First-principles data

Formula & Space group & Case & Method & Result \\
\hline
LiNbO3-type FeInO3 & R3c & - & r²SCAN+U & formation energy -1.8 eV/atom \\
Pt7InSi2 & I4/mmm & (103) surface & r²SCAN & specific surface energy 1.7 J m⁻² \\
SrMg₅Sn₂(130) & Immm & - & r²SCAN & E_vac − EF 3.6 eV \\
Ti₂AlN(0001) & P6₃/mmc & - & r²SCAN & specific surface energy 2.4 J m⁻² \\
SbSe & P3̄m1 & - & optB86b-vdW & total magnetic moment per atom 0.0 μB per atom \\
Ho₂CTe(101̄4) & R3̄m & - & r²SCAN+rVV10 & specific surface energy 0.8 J m⁻² \\
Ca₂IrIn₈ & P4/mmm & - & r²SCAN & calculated density 7.44 g/cm³; formation energy with respect to competing phases 14 meV/atom; E_coh 3.19 eV/atom; N(EF) 0.37 per eV per atom \\
Fe₅Ge(112̄0) & P3̄m1 & - & r²SCAN & specific surface energy 2.0 J m⁻² \\